{"compound": "RbKSbF5", "space_group": "Cmcm", "method": "r2SCAN+rVV10", "B/G": 1.87, "longitudinal acoustic velocity [km/s]": 3.47, "shear-wave speed cs [km/s]": 1.94, "mean sound speed [km/s]": 2.16, "Debye temperature TD [K]": 250, "minimum lattice thermal conductivity κ_min [W/(m K)]": 0.62}
{"compound": "Sn2SeBrCl", "space_group": "P2/c", "method": "r2SCAN + SOC", "VB spin splitting [meV]": 0.00, "valence-band spin-splitting coefficient α [eV Å]": 0.00, "spin splitting of the conduction band [meV]": 0.00, "spin-splitting coefficient α for conduction electrons [eV Å]": 0.00}
{"compound": "KCaBO3", "space_group": "C2/m", "method": "DFT-HSE06", "calculated VBM–CBM gap [eV]": 4.76}
{"compound": "Ba3LaAu2Ga6", "space_group": "P6/mmm", "method": "DFT-r2SCAN", "5p orbital population per Ba atom (occupied states)": 6.0, "occupied Ba 5p band centre relative to EF [eV]": -13.62, "5d orbital population per La atom (occupied states)": 1.9, "occupied La 5d band centre relative to EF [eV]": -1.60, "4f orbital population per La atom (occupied states)": 0.1, "occupied La 4f band centre relative to EF [eV]": -1.28}
{"compound": "Ra2CaPtO6", "space_group": "Fm-3m", "method": "DFT-r2SCAN", "abs(m_spin) on Pt (SOC) [μ_B]": 0.54, "abs(m_spin) on O (SOC) [μ_B]": 0.16, "total spin magnetic moment with spin-orbit coupling [μB per formula unit]": 1.82}
{"compound": "ordered Ta2Ga0.5Al0.5", "space_group": "P4/mcc", "method": "DFT-r2SCAN", "spectral reflectance R(λ) at 450 nm [%]": 53, "spectral reflectance R(λ) at 550 nm [%]": 54, "spectral reflectance R(λ) at 633 nm [%]": 52, "spectral reflectance R(λ) at 650 nm [%]": 52}
{"compound": "Bi6ZnO4(AsO4)4", "space_group": "P1", "method": "DFT-r2SCAN", "mean atoms-in-molecules (AIM) charge on Bi [e]": 2.03, "mean atoms-in-molecules (AIM) charge on Zn [e]": 1.41, "mean atoms-in-molecules (AIM) charge on As [e]": 2.81, "mean atoms-in-molecules (AIM) charge on O [e]": -1.24}
{"compound": "Co2Ni13", "space_group": "P-1", "method": "DFT-r2SCAN", "free-carrier plasma frequency [eV]": 6.08, "vF,rms [×10⁵ m/s]": 3.83, "ρλ [×10⁻¹⁶ Ω m²]": 7.63, "lowest plasma frequency ωp [eV]": 6.01, "largest principal plasma frequency [eV]": 6.18, "electrical resistivity times electron mean free path (ρ·λ) for transport along the best axis [×10⁻¹⁶ Ω m²]": 7.13}
{"compound": "Ba2Ag3Zn4Al", "space_group": "P-4m2", "method": "DFT-r2SCAN", "Im ε_inter at ħω = 0.5 eV": 96, "Im ε_inter at ħω = 0.75 eV": 56, "Im ε_inter at ħω = 1 eV": 41, "Im ε_inter at ħω = 1.25 eV": 33, "Im ε_inter at ħω = 1.5 eV": 26, "Im ε_inter at ħω = 2 eV": 12}
{"compound": "MgPd9Sn2", "space_group": "P4/mmm", "method": "DFT-r2SCAN", "mean atoms-in-molecules (AIM) basin volume for Mg [Å^3]": 5.5, "mean atoms-in-molecules (AIM) basin volume for Pd [Å^3]": 17.0, "mean atoms-in-molecules (AIM) basin volume for Sn [Å^3]": 15.3}
{"compound": "Mg4Sn", "space_group": "Imma", "method": "DFT-r2SCAN", "mean atomic volume [Å^3/atom]": 22.6}
{"compound": "SrNi2Ge2", "space_group": "P4/nmm", "method": "DFT-r2SCAN", "energy width ΔE of the hyperbolic window [eV]": 0.00, "mean interband ε″ (800–2500 nm)": 39}